formula, symmetry, system, theory, remark, diagonal element of the isotropic on-site force-constant matrix of Al [eV/Å²]
zinc-blende InAs, No. 216, "interstitial aluminum atom (Al(i)), defect charge of +3", DFT-PBEsol, the host's gap nearly or wholly closes in this functional, 5.9